Calculated properties

1. GeW2S6 (No. 164): HSE06 computed min. direct gap 1.97 eV
2. CaDyTiNbO4N2 (No. 7): MS2 (remark: 4f levels left out) computed min. direct gap 1.76 eV